We ran r²SCAN on r²SCAN+rVV10 geometries on an F atom (bonded to Si; F-Si 1.58 Å) of intact adsorbed SiF4 on bare monoclinic HfO2(-111) (coverage 0.76 per nm²) (remark: at best metastable, as a reacted form is lower) and found that its ground-state Bader charge of F is -0.82 e, its Bader charge of F with the core hole (hole charge included) is 0.01 e and its number of electrons gained by the adsorbate on core-hole formation from Bader analysis, which overestimates the charge transfer is 0.15.
We ran r²SCAN on r²SCAN+rVV10 geometries on a surface F atom (bonded to Hf of the adsorbate; accepting 2 H bonds from N; 0.7 Å above the adsorbate-free surface's top heavy atom) beside reacted HfCp2Me2 (split into C11H13FHf (with F from the slab, with no bond to the surface) and CH3 (on Si)) on β-Si3N4(0001) with 6.0 F and 6.0 NH per nm² (coverage 0.67 per nm²) (remark: other products may be lower) and found that its ground-state Bader charge of F is -0.73 e and its Bader charge of F with the core hole (hole charge included) is 0.01 e.
We ran r²SCAN on r²SCAN+rVV10 geometries on a surface F atom (bonded to Zn, and to Al of the adsorbate; 0.1 Å below the adsorbate-free surface's top heavy atom) beside reacted AlMe2Cl (split into C2H6Al (on F, O and Zn) and Cl (on Zn)) on fluorinated wurtzite ZnO(10-10), with 11.9 F per nm² (coverage 0.75 per nm²) (remark: the surface is metastable, as it has a lower form; other products may be lower) and found that its ground-state Bader charge of F is -0.84 e and its Bader charge of F with the core hole (hole charge included) is -0.05 e.
When an F atom (in F5W; bonded to W; accepting an H bond from O; one of 5 alike) of the adsorbed product of the step O-H* + WF6 → O-WF5* + HF on Si0.5Ge0.5(100), with OH on each dimer's Si and H on its Ge, on alternate sides of the row (coverage 0.82 per nm²) is calculated with r²SCAN on r²SCAN+rVV10 geometries (remark: one random arrangement of the alloy; the product may have lower forms), the ground-state Bader charge of F is -0.66 e and the initial-state F 1s CLS range over like atoms (max − min) is 0.52 eV.
We ran r²SCAN on r²SCAN+rVV10 geometries on an F atom (bonded to 3 In of the surface) of reacted ClF3 (split into ClF2 (on In and O) and F (on In)) on (111)-oriented bixbyite In2O3 with a bare surface (coverage 0.56 per nm²) (remark: other products may be lower) and found that its ground-state Bader charge of F is -0.78 e, its Bader charge of F with the core hole (hole charge included) is -0.05 e and its number of electrons gained by the adsorbate on core-hole formation from Bader analysis, which overestimates the charge transfer is 0.23.
When an F atom (in ClF, which has no bond to the surface; bonded to Cl) of reacted ClF3 (split into ClF2 (on Ti) and F (on Ti)) on TiN(111), with a full layer of NH in the places of the next N (coverage 1.08 per nm²) is calculated with r²SCAN on r²SCAN+rVV10 geometries (remark: an idealized termination; other products may be lower; a charge-transfer final state, so the main line may lie higher), the Bader charge of F with the core hole (hole charge included) is 0.02 e and the number of electrons gained by the adsorbate on core-hole formation from Bader analysis, which overestimates the charge transfer is 0.93.
When F on O's site next to F on O's site in cubic Sc2O3 in Ia-3 (charge 0, atom: F with 4 Sc at 2.06 to 2.66 Å, 1 F at 2.35 Å and 2 O at 2.59 to 2.66 Å, part of the defect) is calculated with r²SCAN, the ground-state Bader charge of F is -0.82 e.
We ran r²SCAN on r²SCAN+rVV10 geometries on an F atom (in C4F4; bonded to C; one of 4 alike) of reacted hexafluorobutadiene (split into 2 × F (on Al) and C4F4 (on Al)) on bare Al(111) (coverage 0.91 per nm²) (remark: other products may be lower) and found that its ground-state Bader charge of F is -0.67 e, its Bader charge of F with the core hole (hole charge included) is 0.02 e, its number of electrons gained by the adsorbate on core-hole formation from Bader analysis, which overestimates the charge transfer is 0.48 and its initial-state F 1s CLS range over like atoms (max − min) is 0.42 eV.
When an F atom (bonded to Si of the surface; one of 3 alike) of reacted ClF3 (split into Cl (on Si) and 3 × F (on Si)) on H-terminated Si(110) (one H per top-layer Si atom) (coverage 0.80 per nm²) is calculated with r²SCAN on r²SCAN+rVV10 geometries (remark: other products may be lower), the ground-state Bader charge of F is -0.84 e, the Bader charge of F with the core hole (hole charge included) is -0.03 e, the number of electrons gained by the adsorbate on core-hole formation from Bader analysis, which overestimates the charge transfer is 0.14 and the initial-state F 1s CLS range over like atoms (max − min) is 0.12 eV.
When an F atom (in C4F2; bonded to C; F-C 1.38 Å) of reacted hexafluorobutadiene (split into 4 × F (on Ta) and C4F2 (on Ta)) on adsorbate-free Ta(110) (coverage 0.81 per nm²) is calculated with r²SCAN on r²SCAN+rVV10 geometries (remark: other products may be lower), the ground-state Bader charge of F is -0.65 e, the Bader charge of F with the core hole (hole charge included) is 0.01 e and the number of electrons gained by the adsorbate on core-hole formation from Bader analysis, which overestimates the charge transfer is 0.76.
When one additional F atom incorporated in an amorphous Ta50Si20N30 matrix (in one cell, at the highest saddle of the easiest endless path, with nearby atoms Ta 2.02, Ta 2.27, N 2.36 Å away) is calculated with r²SCAN (remark: a learned potential made the glass), the AIM charge of F is -0.81 e, the estimated partial volume per F atom is 11.6 Å3 and the maximum host-atom displacement (N atom) is 1.33 Å.
We ran r²SCAN on r²SCAN+rVV10 geometries on an F atom (bonded to Ti; one of 2 alike) of intact adsorbed TiF4 on Ir(111), with a quarter layer of O in fcc hollows (2×2) (coverage 0.98 per nm²) (remark: partly dissociated, with a bond stretched by over 18%; a bond of the surface opens) and found that its ground-state Bader charge of F is -0.63 e, its Bader charge of F with the core hole (hole charge included) is 0.03 e, its number of electrons gained by the adsorbate on core-hole formation from Bader analysis, which overestimates the charge transfer is 0.48 and its initial-state F 1s CLS range over like atoms (max − min) is 0.30 eV.